First-principles data

compound, space group, case, theory, calculated band gap [eV]
C6H16Al2Cl4N2, "P-1, #2", -, AM05, 5.56
ordered TaW0.5Mo0.5N2, "P3m1, #156", under 8 GPa, HSE, 0.00
Co7Al intermetallic, "Fm-3m, #225", -, v2-sregTM, 0.00
ordered Sn0.5Ge0.5Se, "Pmn21, #31", -, GGA-PBEsol, 0.48
CrVF6 (chromium vanadium fluoride), "R-3, #148", -, HSE, 3.72
TiReFe4 intermetallic, "F-43m, #216", -, GGA-PBEsol, 0.00
InBi, P4/nmm, -1% uniaxial strain along [110], r2SCAN-L, 0.00
ScBiS2 (scandium bismuth sulfide), "C2/c, #15", -, OFR2, 0.00
Zr4FeN2 (zirconium iron nitride), "Cmcm, #63", treated as non-magnetic, SOGGA, 0.00
ordered Ba2.5Sr0.5Ti2O7, "Amm2, #38", uniaxial strain ε = +1% along [001], HSE, 3.38
Sc3Ti5P8 (scandium titanium phosphide), "R-3m, #166", -, DFT-LDA, 0.00
Rb3CrTe4, I-43m, -0.5% biaxial strain in the (001) plane, WC, 0.00
ZnBr3 (zinc bromide), "C2, #5", -, DFT-LDA, 2.19
MoNi5Si6 (molybdenum nickel silicide), "P4mm, #99", -, WC, 0.00
Ca4TiSiO8, "Cmmm, #65", -, HSE, 4.46
KGaGeO4, "I-4, #82", "uniaxial strain ∥ [110]: -3%, transverse dimensions constant", HSE, 3.93